Simulation summary

With PBE0-D3(BJ)//ωB97X-D3(BJ), we obtain for the gas-phase ion-pair formation e⁻ + SiCl2(AsH3) → SiCl2⁻ + AsH3⁺ + e⁻ (remark: not checked against measurements) an Eth (thermochemical, 0 K) of 8.73 eV.
With r2SCAN+rVV10, we obtain for the etch step (*Ge)(*Si)(*SiH)SiH + H2O2(g) → (*Ge)(*SiH)SiH(OH) + *Si(OH) (H2O2 breaking the Si-Si back bond; Ge in place of one of the site's Si neighbours) on Si(100)-(2×1):H with one H on each dimer atom (1.18 nm² cell) (remark: not checked against measurements) a binding energy of the reactant on the surface before reaction (negative if bound) of -0.30 eV and an energy change from the separated reactants to the product of -4.20 eV.
Calculations on interstitial Mn in monoclinic ZrO2 (space group P21/c) with DFT-HSE06 yield a distance between Mn and its nearest neighbor O in the -1 charge state of 1.92 Å.
Calculations on the polar Pca2₁ phase of Hf₀.₅Zr₀.₅O₂ with 3.12 cat.% Ca and compensating vacancies on 1.56% of O sites ((111) film at -2% biaxial strain, one quasi-random Zr16Hf15CaO63 cell, uniform polarization reversal through the tetragonal structure) with r2SCAN+rVV10 (remark: not checked against measurements; the tetragonal structure is distorted) yield an activation barrier for ferroelectric switching of 48.9 meV per formula unit, an energy of the polarization-reversed state with respect to the starting state, for a fixed dopant arrangement of 24.8 meV per formula unit, a spontaneous polarisation along c, taken as half the switched charge of 52.0 μC/cm2 and an out-of-plane Ps of 31.0 μC/cm2.
With optB88-vdW//r2SCAN+rVV10, we obtain for the reaction Ru(EtCp)2 → C14H17Ru* + H* (by C-H scission; Ru(EtCp)2 = bis(ethylcyclopentadienyl)ruthenium) at a full inhibitor layer of hexafluoroacetylacetone (enol) (bound by Hhfac → C5HO2F6* + ½ H2; 2.5 per nm²) on bare Ru(0001) (1.57 nm² cell) (remark: not checked against measurements; the inhibitors move aside, over an unknown barrier) a TS energy relative to separated reactants of 0.15 eV, a reaction barrier from the adsorbed state of 1.07 eV, an increase in TS energy caused by the inhibitor, relative to the uninhibited surface, each at its best site of 1.82 eV and a ΔEr for forming the adsorbed products from the non-interacting reactants of -0.52 eV.
With r2SCAN+rVV10, we obtain for anatase TiO2 with 2 Al for Ti and 2 F for O in 8 formula units (lowest arrangement found, stress-free) (remark: this method missed its lab check; these methods wrongly put other TiO2 phases below rutile) an energy difference ΔE relative to the rutile structure of 54.3 meV per formula unit.
With HISS, we obtain for a Fe interstitial in 4H-silicon carbide (net spin 2 μB at charge 0 and 1 μB at charge -1) (remark: such barriers missed their lab check, and real ones can be far lower) a Marcus barrier for conduction-band electron capture by the 0 charge state of 0.00 eV.
Calculations on an extra Al in BPSG doped at 3 B and 2 P per 14 Si (charge 0, mean over cells) with PBEsol on r2SCAN geometries (remark: not checked against measurements; the glass is a bond-switching model; charge or spin leaves the guest in some cells; a saddle is unconfirmed; a lower path may be missing) yield a migration barrier over 10 Å from the lowest-energy site of 4.59 eV.
Calculations on a Si vacancy in diplatinum silicide (space group I4/mmm) with PBEsol + transition-state theory with r2SCAN vibrations (remark: the same calculation in r2SCAN missed its lab check on diffusion in compounds; a lower path may exist) yield a log10 of the basal-plane defect diffusion coefficient in cm²/s at 300 °C of -27.4.
With RPBE//rev-vdW-DF2, we obtain for cyclo[C(CCH2)CHCH(O)CHCHCH] adsorbed on Mo(111) (remark: the same calculation in rev-vdW-DF2 missed its lab check) a ΔEf (vs. CH₄(g), H₂O(g), H₂(g)) of 9.50 eV.
Calculations on a single Cu adatom on Cu(111) with Sn in a quarter of its top layer with r2SCAN+rVV10 (remark: the added element's arrangement is assumed) yield a shortest distance to an Cu atom at the most stable adsorption site of 2.36 Å, a zad − z_top(clean) at the lowest-energy site of 1.09 Å, a Bader charge q in the most favorable site of 0.05 e and an absolute Hirshfeld spin moment of the adatom at its most stable site of 0.00 μ_B.
With HSE06-D3(BJ)//r2SCAN+rVV10, we obtain for butanal adsorbed on amorphous TiO₂ surface with an OH density of 4.1 nm⁻² (1.46 nm² cell) (remark: not checked against measurements; one patch of a glass that a learned potential made) a molecular adsorption energy, E(surface + molecule) − E(surface) − E(molecule) of -1.23 eV.